{"compound": "4H-carborundum", "space_group": "P63mc, #186", "system": "complex of a Cl atom occupying a C lattice site and a B atom occupying a C lattice site (Cl_{C}–B_{C}), 4H polytype, charge +1, spin 1/2, on the hexagonal site of C and the quasi-cubic site of C, about Cs symmetry, nucleus: C with 4 Si at 1.88 Å, 4.36 Å from the atom with the most spin", "method": "r2SCAN on HSE06 geometries", "remark": "in a test radical the isotropic part was over 25% off the all-electron value", "carbon-13 contact hyperfine coupling [MHz]": 20.5, "dipolar part of the ¹³C hyperfine interaction, (A∥ − A_iso)/2 [MHz]": 1.73}
{"compound": "carbon (C)", "space_group": "Fd-3m, #227", "system": "substitutional Ru dopant (Ru_{C}), charge +1, spin 1/2, about D2d symmetry, nucleus: C with 3 C at 1.51 to 1.52 Å and 1 Ru at 1.82 Å, 1.82 Å from the atom with the most spin, mean of 4 alike", "method": "r2SCAN on HSE06 geometries", "remark": "not a gapped ground state in this method; in a test radical the isotropic part was over 25% off the all-electron value", "carbon-13 contact hyperfine coupling [MHz]": -7.40, "dipolar part of the ¹³C hyperfine interaction, (A∥ − A_iso)/2 [MHz]": 0.90}
{"compound": "monoclinic ZrO2", "space_group": "P21/c", "system": "Al on Zr's site next to C on O's site, charge 0, spin 1/2, on the O site with 3 Zr at a mean 2.09 Å, about C1 symmetry, nucleus: C with 1 O at 1.45 Å, 1 Al at 1.95 Å and 2 Zr at 2.22 to 2.78 Å, part of the defect and with the most spin", "method": "r2SCAN on HSE06 geometries", "remark": "this charge is never the stable one; in a test radical the isotropic part was over 25% off the all-electron value", "carbon-13 contact hyperfine coupling [MHz]": 151, "dipolar part of the ¹³C hyperfine interaction, (A∥ − A_iso)/2 [MHz]": 67.5}
{"compound": "α-aluminium oxide", "system": "complex of a C atom occupying an O lattice site and a C atom occupying an O lattice site (C_{O}–C_{O}), charge 0, spin 1, about C1 symmetry, nucleus: C with 1 C at 1.43 Å and 3 Al at 1.97 to 2.05 Å, part of the defect, 1.43 Å from the atom with the most spin", "method": "r2SCAN on HSE06 geometries", "remark": "in a test radical the isotropic part was over 25% off the all-electron value", "carbon-13 contact hyperfine coupling [MHz]": 19.2, "dipolar part of the ¹³C hyperfine interaction, (A∥ − A_iso)/2 [MHz]": -15.0}